DFT results

Hf-Ti-Cu compound HfTiCu (space group P4/mmm) by r²SCAN → mean Bader basin volume (Hf) 19.4 Å³, mean Bader basin volume (Ti) 12.7 Å³, mean Bader basin volume (Cu) 18.5 Å³
CdInPS (space group R3m) by r2SCAN+rVV10 → mean Bader basin volume (Cd) 21.2 Å³, mean Bader basin volume (In) 20.9 Å³, mean Bader basin volume (P) 29.7 Å³, mean Bader basin volume (S) 29.4 Å³